{"compound": "Co5CuTi6", "space_group": "Cmmm", "system": "-1% biaxial strain in the (100) plane", "method": "DFT (PBEsol)", "mean atomic volume [A^3/atom]": 12.8}
{"compound": "PbSnSe2", "space_group": "Amm2", "method": "DFT-LDA", "mean atomic volume [A^3/atom]": 25.9}
{"compound": "MnFe2In", "space_group": "P4/mmm", "method": "PET-OMat-S (machine-learned potential)", "mean atomic volume [A^3/atom]": 14.2}
{"compound": "ScCoF6", "space_group": "R-3", "method": "PBEsol+SOC", "remark": "doubtful: the average over energy may be far from the value at the Fermi level itself, and can even change the other way", "near-Fermi-level density of states (DOS, window half-width ≈ 0.2 eV) [states/eV per atom]": 0.834}